Relaxed structures from a DFT study of these cases:
- the H-N pair (interstitial H and interstitial N) in Rh (Fm-3m); 108-site supercell
- interstitial H in Rh (Fm-3m); 108-site supercell
- interstitial N in Rh (Fm-3m); 108-site supercell

They can include metastable forms, forms that only their symmetry keeps from distorting, and reference structures, such as a clean host or a free molecule. Many lattices were held, and may come from another functional. Learned potentials proposed many of the starting structures, and made any amorphous part.

A supercell with interstitial H and interstitial N (1 H, 1 N and 108 Rh atoms), relaxed in r2SCAN:
110
Lattice="0 -11.4155 0 -11.4155 0 0 0 0 -11.4155" pbc="T T T"
Rh -9.507 -9.62 -11.41
Rh -1.919 -9.531 -11.406
N -9.488 -7.61 -11.391
Rh -7.497 -7.61 -11.414
Rh -3.808 -7.61 -11.411
Rh -0.094 -7.61 -11.385
Rh -1.919 -5.689 -11.406
Rh -9.507 -5.601 -11.41
Rh -0.012 -3.794 -11.412
Rh -9.512 -1.903 -11.414
Rh -1.902 -1.903 -11.414
Rh -0.012 -0.011 -11.412
Rh -7.578 -9.546 -9.481
Rh -3.807 -9.519 -9.506
Rh -0.033 -9.547 -9.479
Rh -5.699 -7.61 -9.501
Rh -1.916 -7.61 -9.497
Rh -7.578 -5.675 -9.481
Rh -3.807 -5.702 -9.506
Rh -0.033 -5.673 -9.479
Rh -9.512 -3.794 -9.499
Rh -5.7 -3.797 -9.51
Rh -1.912 -3.795 -9.509
Rh -7.604 -1.903 -9.507
Rh -3.806 -1.903 -9.514
Rh -0.006 -1.903 -9.508
Rh -9.512 -0.011 -9.499
Rh -5.7 -0.009 -9.51
Rh -1.912 -0.01 -9.509
Rh -9.511 -7.61 -9.399
Rh -9.512 -9.528 -7.601
Rh -5.7 -9.515 -7.603
Rh -1.912 -9.516 -7.602
Rh -7.598 -7.61 -7.602
Rh -3.807 -7.61 -7.611
Rh -0.014 -7.61 -7.6
Rh -9.512 -5.693 -7.601
Rh -5.7 -5.706 -7.603
Rh -1.912 -5.704 -7.602
Rh -7.608 -3.797 -7.602
Rh -3.806 -3.801 -7.607
Rh -0.002 -3.796 -7.603
Rh -9.513 -1.903 -7.611
Rh -5.705 -1.903 -7.607
Rh -1.906 -1.903 -7.607
Rh -7.608 -0.009 -7.602
Rh -3.806 -0.004 -7.607
Rh -0.002 -0.009 -7.603
Rh -7.603 -9.519 -5.71
Rh -3.807 -9.512 -5.71
Rh -0.006 -9.523 -5.71
Rh -9.509 -7.61 -5.711
Rh -5.708 -7.61 -5.709
Rh -1.906 -7.61 -5.71
Rh -7.603 -5.702 -5.71
Rh -3.807 -5.709 -5.71
Rh -0.006 -5.697 -5.71
Rh -9.513 -3.803 -5.709
Rh -5.704 -3.801 -5.709
Rh -1.907 -3.8 -5.71
Rh -11.414 -1.903 -5.709
Rh -7.611 -1.903 -5.708
Rh -3.806 -1.903 -5.708
Rh -9.513 -0.002 -5.709
Rh -5.704 -0.004 -5.709
Rh -1.907 -0.006 -5.71
Rh -0.009 -7.61 -3.858
Rh -9.503 -9.531 -3.821
Rh -5.7 -9.516 -3.815
Rh -1.918 -9.524 -3.82
Rh -7.595 -7.61 -3.819
Rh -3.808 -7.61 -3.809
Rh -9.503 -5.689 -3.821
Rh -5.7 -5.704 -3.815
Rh -1.918 -5.697 -3.82
Rh -7.606 -3.795 -3.814
Rh -3.807 -3.8 -3.81
Rh -0.002 -3.794 -3.817
Rh -9.511 -1.903 -3.805
Rh -5.704 -1.903 -3.809
Rh -1.907 -1.903 -3.81
Rh -7.606 -0.01 -3.814
Rh -3.807 -0.006 -3.81
Rh -0.002 -0.011 -3.817
Rh -9.483 -7.61 -1.997
H -0.054 -7.61 -1.957
Rh -0.028 -9.578 -1.931
Rh -7.577 -9.547 -1.936
Rh -3.807 -9.523 -1.908
Rh -5.697 -7.61 -1.916
Rh -1.955 -7.61 -1.912
Rh -7.577 -5.673 -1.936
Rh -3.807 -5.697 -1.908
Rh -0.028 -5.643 -1.931
Rh -9.509 -3.794 -1.914
Rh -5.7 -3.796 -1.905
Rh -1.914 -3.794 -1.905
Rh -7.605 -1.903 -1.908
Rh -3.806 -1.903 -1.901
Rh -0.005 -1.903 -1.908
Rh -9.509 -0.011 -1.914
Rh -5.7 -0.009 -1.905
Rh -1.914 -0.011 -1.905
Rh -5.698 -9.528 0
Rh -5.698 -5.693 0
Rh -7.597 -3.794 0.001
Rh -3.806 -3.803 0
Rh -5.708 -1.903 0
Rh -7.597 -0.011 0.001
Rh -3.806 -0.002 0

A supercell with interstitial H and interstitial N (1 H, 1 N and 108 Rh atoms), relaxed in r2SCAN:
110
Lattice="0 -11.4155 0 -11.4155 0 0 0 0 -11.4155" pbc="T T T"
Rh -7.6 -11.41 -11.413
Rh -3.816 -11.41 -11.413
Rh 0 -11.409 -11.394
Rh -9.498 -9.52 -11.401
Rh -1.917 -9.52 -11.401
Rh -7.599 -7.618 -11.409
Rh -3.816 -7.618 -11.409
Rh 0 -7.617 -11.368
Rh -9.473 -5.732 -11.376
Rh -5.708 -5.712 -11.409
Rh -1.942 -5.732 -11.376
Rh -7.599 -3.804 -11.402
Rh -3.817 -3.804 -11.402
Rh -9.48 -1.873 -11.383
Rh -5.708 -1.898 -11.41
Rh -1.936 -1.873 -11.383
Rh 0 -3.803 -11.309
Rh -9.51 -11.41 -9.502
Rh -5.708 -11.412 -9.509
Rh -1.906 -11.41 -9.502
Rh -7.604 -9.513 -9.507
Rh -3.811 -9.513 -9.507
Rh 0 -9.514 -9.51
Rh -9.506 -7.618 -9.502
Rh -5.708 -7.614 -9.508
Rh -1.909 -7.618 -9.502
Rh -7.599 -5.709 -9.502
Rh -3.816 -5.709 -9.502
Rh 0 -5.716 -9.503
Rh -9.499 -3.804 -9.501
Rh -5.708 -3.804 -9.512
Rh -1.916 -3.804 -9.501
Rh -7.601 -1.9 -9.504
Rh -3.814 -1.9 -9.504
Rh 0 -1.893 -9.502
Rh -7.606 -11.412 -7.61
Rh -3.809 -11.412 -7.61
Rh -9.513 -9.513 -7.61
Rh -5.708 -9.513 -7.61
Rh -1.902 -9.513 -7.61
Rh -7.606 -7.614 -7.61
Rh -3.81 -7.614 -7.61
Rh 0 -7.609 -7.61
Rh -9.506 -5.712 -7.61
Rh -5.708 -5.706 -7.61
Rh -1.909 -5.712 -7.61
Rh -7.609 -3.804 -7.61
Rh -3.806 -3.804 -7.61
Rh 0 -3.807 -7.61
Rh -9.507 -1.898 -7.61
Rh -5.708 -1.903 -7.61
Rh -1.908 -1.898 -7.61
Rh 0 -0.001 -7.61
Rh -9.51 -11.41 -5.719
Rh -5.708 -11.412 -5.712
Rh -1.906 -11.41 -5.719
Rh -7.604 -9.513 -5.714
Rh -3.811 -9.513 -5.714
Rh 0 -9.514 -5.711
Rh -9.506 -7.618 -5.719
Rh -5.708 -7.614 -5.712
Rh -1.909 -7.618 -5.719
Rh -7.599 -5.709 -5.719
Rh -3.816 -5.709 -5.719
Rh 0 -5.716 -5.718
Rh -9.499 -3.804 -5.719
Rh -5.708 -3.804 -5.709
Rh -1.916 -3.804 -5.719
Rh -7.601 -1.9 -5.717
Rh -3.814 -1.9 -5.717
Rh 0 -1.893 -5.718
Rh 0 -7.617 -3.853
Rh 0 -3.803 -3.912
Rh -7.6 -11.41 -3.808
Rh -3.816 -11.41 -3.808
Rh 0 -11.409 -3.827
Rh -9.498 -9.52 -3.82
Rh -5.708 -9.513 -3.805
Rh -1.917 -9.52 -3.82
Rh -7.599 -7.618 -3.812
Rh -3.816 -7.618 -3.812
Rh -9.473 -5.732 -3.845
Rh -5.708 -5.712 -3.812
Rh -1.942 -5.732 -3.845
Rh -7.599 -3.804 -3.819
Rh -3.817 -3.804 -3.819
Rh -9.48 -1.873 -3.838
Rh -5.708 -1.898 -3.811
Rh -1.936 -1.873 -3.838
Rh -9.491 -11.409 -1.903
Rh -1.924 -11.409 -1.903
Rh 0 -9.567 -1.903
Rh -7.608 -9.514 -1.903
Rh -3.808 -9.514 -1.903
H 0 -7.707 -1.903
Rh -9.465 -7.617 -1.903
Rh -5.708 -7.609 -1.903
Rh -1.951 -7.617 -1.903
Rh 0 -5.769 -1.903
Rh -7.6 -5.716 -1.903
Rh -3.815 -5.716 -1.903
Rh -9.406 -3.803 -1.903
Rh -5.708 -3.807 -1.903
Rh -2.01 -3.803 -1.903
N 0 -3.768 -1.903
Rh -7.6 -1.893 -1.903
Rh -3.816 -1.893 -1.903
Rh 0 -1.785 -1.903
Rh -5.708 -0.001 -1.903
Rh -5.708 -9.513 0

A supercell with interstitial H and interstitial N (1 H, 1 N and 108 Rh atoms), relaxed in r2SCAN:
110
Lattice="0 -11.4155 0 -11.4155 0 0 0 0 -11.4155" pbc="T T T"
Rh -9.504 -9.51 -11.397
Rh -5.7 -9.512 -11.406
Rh -1.919 -9.519 -11.399
Rh -7.605 -7.602 -11.403
Rh -3.808 -7.607 -11.408
Rh -0.002 -7.603 -11.37
Rh -9.505 -5.7 -11.408
Rh -5.704 -5.706 -11.411
Rh -1.914 -5.7 -11.404
Rh -7.606 -3.811 -11.407
Rh -3.807 -3.807 -11.412
Rh -0.002 -3.811 -11.404
Rh -9.512 -1.915 -11.405
Rh -5.7 -1.905 -11.408
Rh -1.912 -1.905 -11.407
Rh -7.596 -0.002 -11.405
Rh -0.012 -0.004 -11.402
Rh -7.603 -9.508 -9.511
Rh -3.807 -9.515 -9.511
Rh -0.005 -9.511 -9.51
Rh -9.509 -7.611 -9.51
Rh -5.704 -7.607 -9.512
Rh -1.91 -7.607 -9.51
Rh -11.413 -5.704 -9.51
Rh -7.61 -5.707 -9.511
Rh -3.807 -5.707 -9.511
Rh -9.512 -3.803 -9.511
Rh -5.704 -3.808 -9.512
Rh -1.906 -3.807 -9.511
Rh -7.604 -1.908 -9.512
Rh -3.806 -1.901 -9.512
Rh -0.005 -1.908 -9.512
Rh -9.512 -0.002 -9.511
Rh -5.708 -0.001 -9.512
Rh -1.902 -0.002 -9.511
Rh -9.512 -9.502 -7.619
Rh -5.7 -9.51 -7.618
Rh -1.912 -9.512 -7.618
Rh -7.608 -7.602 -7.618
Rh -3.806 -7.607 -7.614
Rh -0.002 -7.602 -7.618
Rh -9.512 -5.707 -7.61
Rh -5.704 -5.707 -7.614
Rh -1.907 -5.706 -7.614
Rh -7.607 -3.812 -7.619
Rh -3.806 -3.808 -7.614
Rh -0.002 -3.813 -7.618
Rh -9.513 -1.914 -7.619
Rh -5.7 -1.905 -7.618
Rh -1.91 -1.905 -7.618
Rh -7.597 -0.001 -7.619
Rh -3.806 -0.001 -7.61
Rh -0.012 0 -7.619
Rh -9.513 -0.001 -5.813
Rh -7.577 -9.482 -5.741
Rh -3.807 -9.508 -5.715
Rh -0.032 -9.486 -5.742
Rh -9.509 -7.6 -5.723
Rh -5.7 -7.602 -5.71
Rh -1.915 -7.602 -5.713
Rh -7.603 -5.707 -5.715
Rh -3.807 -5.707 -5.708
Rh -0.006 -5.704 -5.716
Rh -9.512 -3.812 -5.722
Rh -5.7 -3.812 -5.711
Rh -1.911 -3.811 -5.712
Rh -7.578 -1.933 -5.74
Rh -3.806 -1.908 -5.714
Rh -0.031 -1.933 -5.739
Rh -5.699 -0.001 -5.721
Rh -1.913 -0.002 -5.722
Rh -5.699 -9.502 -3.806
Rh -1.921 -9.51 -3.814
Rh -9.503 -9.415 -3.815
Rh -7.595 -7.6 -3.809
Rh -3.808 -7.611 -3.809
Rh -0.012 -7.601 -3.847
Rh -9.505 -5.7 -3.814
Rh -5.708 -5.707 -3.806
Rh -1.91 -5.7 -3.813
Rh -7.596 -3.812 -3.806
Rh -3.807 -3.803 -3.806
Rh -0.012 -3.812 -3.809
Rh -9.512 -2.007 -3.806
Rh -5.699 -1.914 -3.805
Rh -1.913 -1.915 -3.806
N -9.514 -0.003 -3.805
Rh -7.506 -0.001 -3.806
Rh -3.807 -0.002 -3.806
Rh -0.106 -0.003 -3.809
Rh -7.576 -9.486 -1.871
Rh -3.808 -9.511 -1.897
Rh -0.033 -9.524 -1.87
H -11.408 -7.606 -1.91
Rh -9.472 -7.601 -1.891
Rh -5.7 -7.602 -1.9
Rh -1.948 -7.603 -1.901
Rh -7.602 -5.704 -1.897
Rh -3.808 -5.704 -1.905
Rh -0.005 -5.669 -1.897
Rh -9.509 -3.812 -1.89
Rh -5.7 -3.813 -1.901
Rh -1.915 -3.811 -1.901
Rh -7.579 -1.933 -1.872
Rh -3.806 -1.908 -1.897
Rh -0.031 -1.933 -1.871
Rh -5.699 0 -1.891
Rh -1.916 -0.004 -1.891
Rh -9.509 -0.003 -1.797
Rh -3.807 -0.002 0
